Computed values

formula, space group, case, functional, density of electronic states g(E) within roughly 0.4 eV on either side of the Fermi level [states/eV per atom]
triclinic LaAu₁₀Ag₂, P1̄, "Hᵢ×, 26-atom supercell", vdW-DF2, 0.310
TiNb2Al9, Fmmm, -, DFT (PBEsol), 0.289
orthorhombic RuCo₃Si₈, Fmmm, "Au(Co) (site 2 of 2), 1 out of 6", DFT (PBEsol), 0.355
tetragonal LaRuIrB₂, I4̄m2, -, r2SCAN+SOC, 0.335
hexagonal BaSi₂ (barium disilicide), P6/mmm, "Pd(Si), 1 out of 24", DFT (PBEsol), 0.468
Sn2Ge3, C2/m, -, DFT-LDA, 0.131
tetragonal SrY₃Zn₄, P4/mmm, -, r2SCAN meta-GGA, 0.703
monoclinic Mg₃Pt₄Zn, C2/m, -, DFT (PBEsol), 0.251